DFT results

Compound, Space group, Method, Result, expt.
CdBa2As2, Cmc2_1, r2SCAN+rVV10, computed least direct gap 0.78 eV, -
triclinic CaGe2O5, -, HSE06, computed least direct gap 4.65 eV, -
K2NaO4, Ibam, HSE06, computed least direct gap 0.36 eV, -
zinc-blende CdO, -, HSE06, computed least direct gap 0.99 eV; density 6.53 g/cm³, "CdO (Fm-3m): smallest direct gap = 2.22 eV (polycrystal, optical, degenerate n-type, annealed at 800 C, Burstein-shifted, photocurrent spectroscopy); CdO (cubic, Fm-3m): density = 8150 kg/m³ (298 K)"
ZnBa3O4, Pnma, HSE06, computed least direct gap 4.35 eV, -
Fe2LiKSi4O12, C2, r2SCAN+U, computed least direct gap 2.97 eV, -
HgMgF4, C2/c, HSE06, computed least direct gap 4.50 eV; computed band gap with spin-orbit coupling 4.18 eV, -
Mg3P2, P-3m1, HSE06, computed least direct gap 2.62 eV, Mg3P2 (Ia-3): band gap = 1.6 eV (approximate value)